r2SCAN+D3(BJ) predicts that XeF4 (space group I4/m) (remark: without LO-TO splitting) has a highest optical phonon frequency at Γ of 534 cm-1.
MACE-MPA-0 (machine-learned potential) gives Ti4Ni2Si3Ge (space group Amm2) (remark: without LO-TO splitting) a highest optical phonon frequency at Γ of 384 cm-1.
rVV10 predicts that C10H4Br2N4S4 (space group P21/c) (at 1 GPa) (remark: without LO-TO splitting) has a highest optical phonon frequency at Γ of 3157 cm-1.
r2SCAN+D3(BJ) predicts that triclinic C$_7$H$_7$ClO$_4$ (space group P$\bar{1}$) (under 1 GPa pressure) (remark: without LO-TO splitting) has a highest optical phonon frequency at Γ of 3599 cm-1.